{"formula": "α-cristobalite SiO2(101) with 4.9 single silanols per nm²", "case": "reaction O-AlMe2* + N2O → O-AlMe(OMe)* + N2 (oxidant's insertion; following O-H* + AlMe3 → O-AlMe2* + CH4; the grafted Al is bonded to one O and one OH of the surface), 1.63 nm² cell", "xc": "HSE06-D3(BJ)//r2SCAN+rVV10", "remark": "not checked against measurements", "activation barrier (from the adsorbed state) [eV]": 1.99, "transition-state energy (relative to the separated reactants) [eV]": 1.69, "reverse barrier (from the adsorbed products) [eV]": 5.48, "overall barrier (largest rise from any state to a later one, desorption included) [eV]": 1.99}